Relaxed structures from a DFT study of these cases:
- an O vacancy with added F near the interface of SiO2 on Si(001) (model 3)
- an O vacancy near the interface of SiO2 on Si(001) (model 3)

They can include metastable forms and reference structures, such as a clean host or a free molecule. Learned potentials proposed many of the starting structures, and made any amorphous part.

A periodic cell (FH6O68Si133, net moment 1 μB), relaxed in r2SCAN:
208
Lattice="10.8886 0 0 0 10.8886 0 0.5359 0.1607 30.0152" pbc="T T T"
O 2.802 8.205 0.147
O 8.31 2.715 0.238
Si 4.389 4.115 0.627
Si 1.649 7.111 0.601
Si 3.92 9.328 0.623
Si 1.277 1.299 0.712
Si 9.132 9.111 0.741
Si 7.239 1.573 0.767
Si 9.424 3.786 0.824
Si 7.441 7.392 0.763
Si 2.81 5.421 1.844
Si 5.566 8.224 1.94
Si 2.82 0.048 1.967
Si 8.312 5.531 1.96
Si 0.082 8.218 1.965
Si 5.665 2.781 2.051
Si 8.29 10.857 2.093
Si 10.921 2.631 2.172
Si 4.216 1.399 3.327
Si 1.477 4.1 3.319
Si 4.21 6.776 3.26
Si 1.445 9.581 3.343
Si 6.972 4.177 3.393
Si 9.701 6.802 3.372
Si 6.829 9.58 3.408
Si 9.618 1.28 3.517
Si 2.84 8.168 4.634
Si 2.844 2.753 4.691
Si 0.148 5.447 4.734
Si 5.547 5.483 4.72
Si 8.268 8.18 4.688
Si 5.52 0.056 4.765
Si 8.279 2.753 4.758
Si 0.134 10.861 4.814
Si 1.491 1.39 6.092
Si 6.902 1.409 6.112
Si 4.196 4.111 6.075
Si 9.667 4.091 6.099
Si 1.503 6.832 6.063
Si 6.917 6.838 6.082
Si 4.161 9.533 6.064
Si 9.619 9.509 6.108
Si 2.845 5.475 7.441
Si 8.283 5.457 7.431
Si 5.546 8.201 7.437
Si 11.005 8.162 7.44
Si 2.826 10.901 7.444
Si 8.275 10.912 7.449
Si 11.014 2.731 7.465
Si 5.547 2.765 7.458
Si 4.186 1.39 8.792
Si 9.637 1.373 8.829
Si 1.492 4.099 8.803
Si 6.926 4.112 8.817
Si 4.197 6.838 8.817
Si 9.65 6.802 8.798
Si 1.456 9.544 8.805
Si 6.899 9.566 8.808
Si 8.268 8.169 10.126
Si 5.539 0.06 10.158
Si 2.852 2.748 10.172
Si 8.269 2.739 10.19
Si 11.01 5.438 10.154
Si 5.565 5.474 10.171
Si 2.828 8.207 10.177
Si 11.001 10.896 10.186
Si 1.501 1.378 11.528
Si 4.228 4.102 11.546
Si 9.657 4.094 11.534
Si 1.484 6.791 11.511
Si 6.921 6.836 11.529
Si 9.603 9.515 11.5
Si 4.184 9.61 11.526
Si 6.862 1.412 11.563
Si 10.945 8.105 12.824
Si 5.562 8.252 12.84
Si 8.198 10.858 12.834
Si 2.861 0.073 12.949
Si 11.033 2.726 12.873
Si 8.27 5.442 12.881
Si 2.89 5.474 12.89
Si 5.541 2.787 13.006
Si 9.578 1.331 14.1
Si 1.443 9.462 14.096
Si 1.531 4.098 14.226
Si 4.253 6.91 14.217
Si 9.592 6.792 14.261
Si 6.862 9.56 14.3
Si 4.184 1.449 14.435
Si 6.949 4.168 14.361
Si 10.909 10.759 15.363
Si 11.002 5.41 15.53
Si 2.797 8.201 15.524
Si 8.333 2.667 15.584
Si 8.249 8.169 15.622
Si 5.747 5.796 15.655
Si 2.991 3.043 15.784
Si 5.574 10.946 15.763
O 1.068 0.888 16.115
Si 10.09 3.66 16.772
Si 1.649 6.605 16.766
Si 4.434 4.452 16.908
Si 3.994 9.623 16.927
Si 9.482 9.671 16.853
Si 7.349 1.085 17.052
Si 0.792 2.02 17.242
O 2.292 2.655 17.272
Si 6.935 7.11 17.27
O 8.424 10.794 17.401
O 5.522 3.472 17.623
H 3.083 10.523 17.691
H 9.75 4.065 18.146
F 3.694 5.157 18.154
O 1.127 7.105 18.237
O 10.094 8.925 18.179
Si 5.401 8.519 18.391
O 7.141 1.791 18.524
O 11.156 1.232 18.553
Si 6.522 3.249 18.863
O 7.649 4.414 18.981
O 9.585 6.417 18.989
Si 10.671 7.627 18.964
Si 8.011 6 19.151
O 6.03 9.8 19.235
O 4.786 7.514 19.542
Si 10.886 1.234 20.143
O 5.695 3.234 20.234
O 11.089 8.11 20.449
O 9.304 1.154 20.518
O 4.698 0.821 20.655
O 0.609 2.61 20.695
O 7.694 6.358 20.716
Si 5.655 10.411 20.696
O 0.687 10.773 20.738
O 3.192 2.924 21.006
Si 4.685 2.365 21.146
Si 4.549 7.69 21.139
O 1.569 4.97 21.399
Si 10.939 9.424 21.381
O 7.022 10.871 21.404
O 3.026 7.268 21.477
O 4.871 9.24 21.511
Si 8.589 0.206 21.631
Si 1.736 3.348 21.574
O 9.346 9.663 21.603
O 5.51 6.733 22.012
Si 6.999 6.136 22.169
Si 2.321 6.076 22.311
O 6.97 4.568 22.598
O 5.237 2.525 22.662
O 0.778 9.173 22.792
O 8.78 0.888 23.076
O 1.48 2.845 23.084
O 3.467 5.242 23.096
O 1.346 6.699 23.433
O 7.722 6.962 23.361
Si 6.201 3.487 23.541
H 1.937 3.261 23.823
Si 0.665 8.065 23.96
O 10.023 7.741 24.273
O 7.212 2.545 24.375
Si 8.089 1.189 24.495
O 5.321 4.31 24.626
Si 3.919 5.102 24.632
Si 8.582 7.215 24.707
O 7.166 10.802 24.929
O 2.735 4.21 25.302
O 4.067 6.551 25.319
O 1.361 8.622 25.288
O 9.297 1.441 25.538
O 8.713 5.809 25.518
O 7.949 8.362 25.67
O 5.429 8.822 25.719
Si 6.873 9.55 25.924
H 2.843 10.589 25.875
O 0.749 2.692 26.155
Si 4.541 7.646 26.417
Si 2.148 9.43 26.444
Si 10.149 2.237 26.648
Si 2.029 3.569 26.607
O 9.353 3.612 26.996
Si 8.967 5.191 26.994
O 3.242 8.375 27.056
O 3.118 2.618 27.325
O 5.294 4.151 27.41
O 6.919 10.171 27.428
O 5.401 6.83 27.532
O 1.63 4.784 27.586
O 1.1 9.957 27.564
O 5.374 1.445 27.728
O 10.184 6.036 27.685
O 7.604 5.364 27.84
O 10.355 1.191 27.877
Si 4.568 2.818 28.004
Si 6.02 5.442 28.1
Si 6.144 0.229 28.488
Si 0.575 5.532 28.552
Si 11.023 10.769 28.576
O 9.91 9.748 29.178
O 1.37 6.732 29.286
H 7.686 7.319 29.344
O 5.08 10.198 29.296
O 7.204 0.926 29.482
O 4.411 3.111 29.591
O 10.901 4.453 29.607
H 2.333 2.4 29.731
O 5.755 5.357 29.704
O 0.95 0.342 29.889

A periodic cell (FH6O68Si133, charge +1), relaxed in r2SCAN:
208
Lattice="10.8886 0 0 0 10.8886 0 0.5359 0.1607 30.0152" pbc="T T T"
O 8.314 2.705 0.247
O 2.806 8.192 0.154
Si 4.393 4.104 0.636
Si 1.651 7.1 0.604
Si 3.926 9.314 0.625
Si 1.281 1.285 0.719
Si 9.133 9.097 0.746
Si 7.243 1.562 0.772
Si 9.429 3.774 0.83
Si 7.445 7.376 0.768
Si 2.812 5.41 1.848
Si 5.571 8.209 1.943
Si 2.827 0.034 1.971
Si 8.318 5.519 1.967
Si 0.085 8.206 1.97
Si 5.671 2.77 2.058
Si 8.294 10.844 2.097
Si 0.038 2.619 2.177
Si 4.222 1.386 3.33
Si 1.482 4.088 3.323
Si 4.214 6.762 3.262
Si 1.45 9.568 3.346
Si 6.978 4.165 3.4
Si 9.708 6.79 3.378
Si 6.834 9.566 3.409
Si 9.624 1.267 3.519
Si 2.846 8.153 4.635
Si 2.85 2.739 4.692
Si 0.156 5.433 4.738
Si 5.551 5.47 4.722
Si 8.273 8.168 4.69
Si 5.526 0.041 4.766
Si 8.286 2.738 4.76
Si 0.139 10.847 4.817
Si 1.496 1.377 6.092
Si 6.908 1.393 6.111
Si 4.202 4.096 6.076
Si 9.674 4.077 6.1
Si 1.513 6.816 6.066
Si 6.923 6.825 6.082
Si 4.167 9.518 6.063
Si 9.623 9.496 6.11
Si 8.29 5.444 7.428
Si 2.854 5.458 7.447
Si 11.011 8.146 7.436
Si 5.552 8.187 7.437
Si 2.831 10.885 7.44
Si 5.554 2.749 7.455
Si 11.02 2.717 7.466
Si 8.279 10.899 7.452
Si 4.192 1.373 8.785
Si 9.643 1.361 8.83
Si 1.497 4.082 8.807
Si 6.935 4.096 8.81
Si 4.212 6.821 8.821
Si 9.658 6.787 8.794
Si 1.462 9.527 8.799
Si 6.903 9.551 8.809
Si 8.279 8.155 10.121
Si 2.86 2.724 10.168
Si 8.277 2.732 10.191
Si 11.015 5.425 10.156
Si 5.586 5.457 10.172
Si 2.832 8.188 10.17
Si 5.538 10.933 10.157
Si 11.005 10.876 10.179
Si 1.505 1.351 11.519
Si 6.868 1.399 11.55
Si 4.236 4.086 11.531
Si 9.664 4.088 11.544
Si 1.487 6.78 11.511
Si 6.95 6.817 11.532
Si 9.611 9.499 11.497
Si 4.18 9.588 11.521
Si 10.95 8.091 12.833
Si 5.575 8.231 12.817
Si 8.204 10.846 12.818
Si 11.037 2.7 12.859
Si 2.894 5.453 12.876
Si 8.31 5.455 12.918
Si 2.84 10.921 12.949
Si 5.548 2.777 12.988
Si 9.585 1.313 14.085
Si 1.414 9.441 14.138
Si 1.546 4.06 14.207
Si 4.268 6.886 14.191
Si 6.962 4.154 14.345
Si 9.641 6.804 14.328
Si 6.878 9.529 14.267
Si 4.198 1.399 14.382
Si 10.886 10.769 15.406
Si 2.841 8.199 15.517
Si 8.358 2.671 15.552
Si 11.051 5.353 15.573
Si 5.794 5.812 15.641
Si 2.988 2.943 15.737
Si 8.259 8.208 15.658
Si 5.574 10.904 15.696
O 1.068 0.916 16.108
Si 10.077 3.638 16.822
Si 4.337 4.509 16.753
Si 1.664 6.644 16.806
Si 3.997 9.644 16.924
Si 9.41 9.766 16.926
Si 7.259 1.143 16.958
Si 0.804 2.017 17.272
O 2.308 2.663 17.259
Si 6.916 7.152 17.286
F 2.987 5.589 17.414
O 8.347 10.906 17.466
H 3.061 10.564 17.629
O 4.998 3.984 18.121
H 9.692 4.049 18.182
O 1.072 7.176 18.208
O 10.013 8.984 18.239
O 6.739 1.991 18.255
Si 5.369 8.543 18.413
O 11.198 1.2 18.572
Si 6.3 3.399 18.912
O 7.527 4.463 18.908
O 9.554 6.432 18.96
Si 10.611 7.668 18.982
Si 7.974 6.023 19.158
O 5.989 9.815 19.261
O 4.74 7.508 19.531
Si 10.908 1.214 20.166
O 5.795 3.15 20.4
O 9.317 1.141 20.51
O 11.062 8.107 20.462
O 0.643 2.59 20.7
O 7.714 6.314 20.739
Si 5.648 10.391 20.75
O 4.672 0.787 20.764
O 0.7 10.753 20.765
O 3.227 2.93 21.035
Si 4.541 7.653 21.149
Si 4.696 2.33 21.26
O 1.58 4.948 21.417
Si 10.941 9.415 21.421
O 7.035 10.862 21.4
O 3.019 7.241 21.488
O 4.899 9.188 21.544
Si 1.759 3.329 21.601
O 9.356 9.675 21.65
Si 8.596 0.218 21.65
O 5.505 6.664 21.971
Si 6.999 6.095 22.192
Si 2.323 6.052 22.342
O 6.975 4.533 22.636
O 5.207 2.501 22.784
O 0.797 9.143 22.814
O 8.765 0.934 23.076
O 1.497 2.812 23.102
O 3.476 5.228 23.122
O 7.692 6.95 23.375
O 1.342 6.672 23.455
Si 6.205 3.481 23.616
H 1.945 3.22 23.851
Si 0.657 8.036 23.986
O 10.005 7.719 24.248
O 7.218 2.544 24.448
Si 8.096 1.185 24.522
O 5.34 4.345 24.674
Si 3.918 5.102 24.665
Si 8.571 7.198 24.716
O 7.181 10.783 24.924
O 2.742 4.188 25.317
O 4.04 6.559 25.336
O 1.332 8.582 25.326
O 8.71 5.791 25.522
O 9.316 1.412 25.553
O 7.951 8.348 25.681
O 5.433 8.813 25.726
H 2.812 10.57 25.844
Si 6.878 9.539 25.931
O 0.751 2.681 26.168
Si 4.538 7.647 26.433
Si 2.137 9.421 26.453
Si 2.03 3.555 26.625
Si 10.153 2.224 26.665
O 9.348 3.596 27
Si 8.962 5.175 27.001
O 3.245 8.387 27.071
O 3.114 2.602 27.346
O 5.283 4.142 27.427
O 6.926 10.167 27.429
O 5.397 6.822 27.541
O 1.631 4.777 27.593
O 1.102 9.96 27.577
O 5.375 1.435 27.738
O 10.179 6.021 27.691
O 7.599 5.351 27.843
O 10.356 1.189 27.902
Si 4.566 2.805 28.02
Si 6.015 5.433 28.109
Si 6.148 0.219 28.494
Si 0.573 5.523 28.557
Si 11.021 10.761 28.592
O 9.909 9.734 29.186
O 1.367 6.725 29.292
O 5.089 10.182 29.301
H 7.693 7.3 29.35
O 7.207 0.915 29.49
O 4.414 3.095 29.609
O 10.905 4.444 29.615
H 2.333 2.381 29.732
O 5.755 5.348 29.715
O 0.944 0.324 29.913

A periodic cell (FH6O68Si133, charge -1), relaxed in r2SCAN:
208
Lattice="10.8886 0 0 0 10.8886 0 0.5359 0.1607 30.0152" pbc="T T T"
O 2.812 8.193 0.14
O 8.321 2.704 0.235
Si 4.393 4.11 0.624
Si 1.658 7.103 0.599
Si 3.932 9.316 0.618
Si 1.28 1.29 0.706
Si 9.138 9.098 0.737
Si 7.248 1.563 0.764
Si 9.43 3.777 0.828
Si 7.449 7.379 0.759
Si 2.818 5.413 1.842
Si 5.577 8.212 1.935
Si 2.829 0.037 1.955
Si 5.673 2.772 2.043
Si 8.319 5.52 1.959
Si 0.09 8.208 1.96
Si 8.3 10.845 2.088
Si 0.046 2.624 2.168
Si 4.227 1.385 3.318
Si 1.491 4.089 3.318
Si 4.224 6.764 3.256
Si 1.458 9.57 3.336
Si 6.983 4.163 3.389
Si 9.714 6.789 3.367
Si 6.843 9.566 3.403
Si 9.635 1.267 3.509
Si 2.855 8.157 4.627
Si 2.859 2.738 4.686
Si 0.161 5.434 4.729
Si 5.561 5.468 4.715
Si 8.281 8.165 4.684
Si 5.533 0.042 4.757
Si 8.295 2.738 4.75
Si 0.15 10.848 4.808
Si 1.509 1.375 6.088
Si 6.918 1.393 6.102
Si 4.214 4.093 6.069
Si 9.683 4.075 6.094
Si 1.519 6.819 6.053
Si 6.933 6.82 6.078
Si 4.178 9.518 6.058
Si 9.636 9.493 6.099
Si 8.303 5.44 7.428
Si 2.861 5.461 7.428
Si 0.135 8.146 7.429
Si 5.563 8.184 7.431
Si 2.844 10.884 7.441
Si 8.292 10.895 7.437
Si 0.143 2.716 7.46
Si 5.567 2.746 7.451
Si 4.209 1.369 8.786
Si 9.657 1.351 8.818
Si 1.513 4.088 8.792
Si 6.948 4.09 8.811
Si 4.211 6.819 8.808
Si 9.674 6.786 8.791
Si 1.474 9.524 8.8
Si 6.922 9.547 8.797
Si 8.292 8.154 10.118
Si 2.875 2.735 10.156
Si 8.296 2.715 10.183
Si 11.036 5.425 10.15
Si 5.582 5.455 10.155
Si 2.844 8.184 10.174
Si 5.564 10.924 10.151
Si 11.018 10.876 10.179
Si 1.517 1.373 11.504
Si 4.251 4.083 11.533
Si 9.686 4.072 11.521
Si 1.504 6.775 11.521
Si 6.935 6.818 11.506
Si 9.627 9.495 11.503
Si 4.207 9.584 11.517
Si 6.893 1.381 11.556
Si 8.3 5.438 12.842
Si 10.966 8.091 12.839
Si 5.582 8.219 12.835
Si 8.224 10.835 12.842
Si 11.061 2.711 12.869
Si 2.92 5.446 12.888
Si 2.867 10.946 12.908
Si 5.572 2.765 12.985
Si 9.625 1.298 14.1
Si 1.483 9.454 14.09
Si 1.565 4.076 14.234
Si 4.291 6.867 14.224
Si 7.005 4.141 14.318
Si 9.624 6.741 14.259
Si 6.896 9.506 14.299
Si 4.212 1.407 14.389
Si 10.93 10.703 15.403
Si 8.398 2.667 15.548
Si 11.095 5.445 15.546
Si 2.801 8.145 15.504
Si 5.824 5.751 15.62
Si 8.325 8.153 15.636
Si 3.038 2.986 15.743
Si 5.593 10.903 15.715
O 1.078 0.881 16.107
Si 0.886 7.421 16.595
Si 10.135 3.688 16.758
Si 4.377 4.516 16.835
Si 3.994 9.592 16.878
Si 9.53 9.626 16.93
Si 7.358 1.084 16.965
Si 0.825 2.024 17.227
O 2.34 2.63 17.242
Si 6.954 7.104 17.254
O 8.434 10.82 17.365
F 3.373 5.471 17.643
H 3.095 10.504 17.644
O 5.233 3.715 17.955
H 9.748 4.068 18.13
O 1.012 7.275 18.263
O 6.995 1.855 18.374
Si 5.388 8.5 18.365
O 9.867 9.018 18.445
O 11.213 1.226 18.552
Si 6.454 3.283 18.897
O 7.626 4.405 18.968
O 9.557 6.418 19.083
Si 10.576 7.691 19.083
Si 7.985 5.991 19.158
O 5.985 9.797 19.22
O 4.802 7.488 19.539
Si 10.916 1.221 20.13
O 5.847 3.12 20.376
O 9.326 1.16 20.493
O 11.028 8.095 20.591
O 4.667 0.786 20.732
O 0.655 2.585 20.701
O 7.636 6.316 20.732
Si 5.648 10.39 20.691
O 0.695 10.764 20.764
O 3.255 2.961 21
Si 4.551 7.667 21.129
Si 4.717 2.333 21.21
O 1.573 4.956 21.398
O 7.031 10.868 21.357
O 3.018 7.269 21.464
O 4.901 9.206 21.523
Si 10.935 9.451 21.462
Si 8.581 0.261 21.624
Si 1.781 3.339 21.563
O 9.359 9.737 21.736
O 5.473 6.697 22.034
Si 6.965 6.107 22.186
Si 2.308 6.081 22.295
O 6.949 4.549 22.656
O 5.199 2.501 22.756
O 0.8 9.22 22.872
O 8.695 1.03 23.038
O 1.545 2.824 23.076
O 3.448 5.256 23.104
O 1.33 6.704 23.415
O 7.691 6.952 23.37
Si 6.168 3.487 23.605
H 1.988 3.263 23.809
Si 0.657 8.056 23.978
O 10.006 7.731 24.25
Si 8.065 1.221 24.5
O 7.161 2.564 24.488
Si 3.889 5.13 24.639
O 5.291 4.345 24.665
Si 8.57 7.206 24.698
O 7.185 10.793 24.908
O 2.707 4.23 25.304
O 4.028 6.579 25.327
O 1.329 8.54 25.352
O 9.301 1.437 25.523
O 8.715 5.803 25.515
O 7.951 8.354 25.673
O 5.435 8.826 25.715
H 2.795 10.558 25.812
Si 6.883 9.55 25.912
O 0.748 2.682 26.162
Si 4.542 7.659 26.42
Si 2.135 9.412 26.446
Si 10.144 2.228 26.642
Si 2.025 3.565 26.607
O 9.351 3.605 26.992
Si 8.969 5.185 26.99
O 3.26 8.404 27.076
O 3.127 2.615 27.306
O 5.303 4.144 27.412
O 6.93 10.179 27.412
O 5.405 6.826 27.521
O 1.633 4.769 27.599
O 1.111 9.97 27.572
O 5.373 1.439 27.731
O 10.188 6.027 27.68
O 7.608 5.362 27.837
O 10.341 1.181 27.871
Si 4.57 2.815 28.001
Si 6.023 5.44 28.096
Si 6.152 0.223 28.483
Si 0.576 5.527 28.555
Si 11.014 10.765 28.578
O 9.908 9.731 29.169
O 1.374 6.729 29.281
H 7.698 7.308 29.339
O 5.098 10.181 29.288
O 7.214 0.921 29.474
O 4.403 3.112 29.586
O 10.901 4.45 29.608
H 2.332 2.372 29.705
O 5.756 5.355 29.699
O 0.926 0.342 29.898

A periodic cell (FH6O68Si133, charge +1), relaxed in HSE06:
208
Lattice="10.8886 0 0 0 10.8886 0 0.5359 0.1607 30.0152" pbc="T T T"
O 2.823 8.186 0.179
O 8.32 2.708 0.275
Si 4.411 4.114 0.642
Si 1.669 7.095 0.623
Si 3.94 9.309 0.646
Si 1.295 1.277 0.729
Si 7.253 1.562 0.788
Si 7.466 7.378 0.798
Si 9.155 9.102 0.764
Si 9.437 3.774 0.852
Si 2.834 5.414 1.865
Si 2.832 0.024 1.987
Si 8.33 5.517 1.992
Si 0.1 8.203 1.983
Si 5.586 8.208 1.961
Si 5.677 2.769 2.066
Si 8.307 10.845 2.11
Si 0.054 2.615 2.185
Si 4.229 1.384 3.336
Si 1.497 4.087 3.327
Si 4.229 6.764 3.277
Si 6.984 4.163 3.41
Si 9.722 6.79 3.39
Si 1.46 9.562 3.361
Si 6.847 9.567 3.419
Si 9.637 1.267 3.528
Si 2.858 8.151 4.644
Si 2.86 2.738 4.696
Si 0.172 5.432 4.741
Si 5.562 5.469 4.731
Si 8.284 8.168 4.694
Si 5.536 0.043 4.769
Si 8.296 2.738 4.762
Si 0.149 10.847 4.822
Si 1.506 1.378 6.092
Si 6.918 1.394 6.111
Si 4.211 4.095 6.077
Si 9.685 4.077 6.097
Si 1.525 6.814 6.069
Si 6.934 6.825 6.083
Si 4.178 9.519 6.063
Si 9.632 9.496 6.111
Si 8.301 5.443 7.422
Si 2.864 5.457 7.445
Si 0.132 8.145 7.43
Si 5.562 8.188 7.433
Si 2.841 10.886 7.436
Si 8.287 10.9 7.447
Si 0.14 2.717 7.461
Si 5.564 2.75 7.45
Si 4.201 1.374 8.775
Si 9.65 1.362 8.821
Si 1.504 4.083 8.799
Si 6.945 4.097 8.8
Si 4.22 6.822 8.812
Si 9.667 6.788 8.785
Si 1.471 9.527 8.789
Si 6.911 9.553 8.802
Si 11.023 5.428 10.143
Si 8.288 8.155 10.106
Si 5.547 10.935 10.145
Si 2.868 2.725 10.153
Si 8.284 2.732 10.178
Si 5.595 5.458 10.157
Si 2.838 8.188 10.157
Si 11.013 10.876 10.163
Si 1.513 1.351 11.498
Si 6.875 1.4 11.537
Si 4.244 4.087 11.511
Si 9.669 4.091 11.523
Si 1.494 6.782 11.497
Si 6.957 6.819 11.512
Si 9.619 9.5 11.478
Si 4.186 9.59 11.502
Si 11.044 2.702 12.829
Si 10.956 8.096 12.814
Si 5.58 8.232 12.791
Si 8.212 10.844 12.797
Si 2.905 5.454 12.853
Si 8.314 5.456 12.893
Si 2.846 10.921 12.926
Si 5.552 2.779 12.967
Si 9.596 1.316 14.054
Si 1.422 9.447 14.117
Si 1.551 4.061 14.172
Si 4.275 6.888 14.165
Si 6.879 9.528 14.24
Si 6.965 4.159 14.317
Si 9.64 6.807 14.299
Si 4.201 1.398 14.356
Si 10.886 10.771 15.38
Si 8.365 2.673 15.509
Si 11.056 5.356 15.526
Si 2.851 8.202 15.489
Si 5.799 5.816 15.614
Si 8.247 8.198 15.631
Si 2.982 2.938 15.704
Si 5.58 10.904 15.665
O 1.055 0.902 16.115
Si 4.338 4.504 16.715
Si 10.08 3.647 16.772
Si 1.666 6.644 16.768
Si 7.266 1.149 16.916
Si 4.01 9.643 16.897
Si 9.401 9.76 16.881
O 2.303 2.666 17.221
Si 0.799 2.028 17.252
Si 6.914 7.147 17.272
F 2.984 5.587 17.366
O 8.348 10.907 17.417
H 3.072 10.563 17.593
O 5.011 3.983 18.075
H 9.68 4.081 18.119
O 6.75 2.002 18.208
O 1.061 7.172 18.162
O 10.011 8.977 18.185
Si 5.371 8.545 18.399
O 11.191 1.257 18.573
Si 6.304 3.399 18.877
O 7.529 4.464 18.888
O 9.552 6.441 18.944
Si 10.61 7.674 18.942
Si 7.979 6.019 19.144
O 5.987 9.816 19.243
O 4.748 7.516 19.521
Si 10.909 1.241 20.165
O 5.785 3.146 20.357
O 11.072 8.131 20.41
O 9.322 1.164 20.519
O 4.677 0.788 20.742
O 0.646 2.603 20.722
O 7.725 6.3 20.726
Si 5.652 10.395 20.73
O 0.7 10.77 20.737
O 3.23 2.929 21.03
Si 4.558 7.661 21.138
Si 4.7 2.33 21.234
O 1.594 4.951 21.437
Si 10.944 9.427 21.38
O 7.042 10.863 21.372
O 3.041 7.236 21.48
O 4.903 9.198 21.527
Si 8.599 0.218 21.636
Si 1.772 3.333 21.612
O 9.359 9.68 21.606
O 5.535 6.691 21.963
Si 7.018 6.101 22.184
Si 2.34 6.063 22.347
O 6.966 4.543 22.631
O 5.224 2.5 22.75
O 0.791 9.15 22.774
O 8.762 0.899 23.077
O 1.526 2.811 23.111
O 3.488 5.246 23.134
O 1.36 6.702 23.447
O 7.731 6.94 23.365
Si 6.206 3.476 23.597
H 1.955 3.232 23.861
Si 0.67 8.066 23.965
O 10.026 7.741 24.254
O 7.226 2.54 24.417
Si 8.102 1.185 24.517
O 5.331 4.311 24.668
Si 3.928 5.098 24.673
Si 8.594 7.21 24.712
O 7.186 10.797 24.949
O 2.739 4.205 25.327
O 4.079 6.548 25.344
O 1.356 8.639 25.285
O 9.326 1.435 25.535
O 8.743 5.814 25.53
O 7.957 8.36 25.663
O 5.445 8.812 25.748
Si 6.886 9.545 25.943
H 2.845 10.593 25.88
O 0.766 2.681 26.182
Si 4.549 7.643 26.442
Si 2.15 9.434 26.448
Si 2.041 3.559 26.635
Si 10.162 2.228 26.659
O 9.364 3.605 26.995
Si 8.983 5.184 27.004
O 3.242 8.376 27.053
O 3.138 2.616 27.345
O 5.318 4.138 27.437
O 6.928 10.168 27.443
O 1.637 4.766 27.616
O 5.398 6.818 27.557
O 1.102 9.952 27.568
O 10.199 6.017 27.707
O 5.381 1.436 27.77
O 7.616 5.369 27.836
O 10.354 1.176 27.881
Si 4.584 2.814 28.031
Si 6.035 5.436 28.116
Si 6.159 0.219 28.514
Si 0.586 5.518 28.578
Si 11.03 10.761 28.585
O 9.931 9.737 29.205
O 1.388 6.709 29.317
O 5.109 10.183 29.33
H 7.719 7.291 29.383
O 7.219 0.915 29.508
O 4.415 3.12 29.613
O 10.907 4.451 29.639
O 5.783 5.347 29.721
H 2.383 2.376 29.768
O 0.963 0.344 29.89
